We ran HSE12 on CoPt2Ni (P2/m, no. 10) (remark: without LO-TO splitting) and found that its highest phonon wavenumber at q = 0 (without LO–TO splitting) is 248 cm⁻¹.
When Nb2Se5 (C2/m) is calculated with DFT-PBEsol (remark: without LO-TO splitting), the highest phonon wavenumber at q = 0 (without LO–TO splitting) is 306 cm⁻¹.
We ran SevenNet-l3i5 (machine-learned potential) on HfZr2Al (P4/mmm, no. 123) (remark: without LO-TO splitting) and found that its highest phonon wavenumber at q = 0 (without LO–TO splitting) is 252 cm⁻¹.
When SnPb3Se3Te (R3m, no. 160) is calculated with DFT (r2SCAN) (remark: without LO-TO splitting), the highest phonon wavenumber at q = 0 (without LO–TO splitting) is 159 cm⁻¹.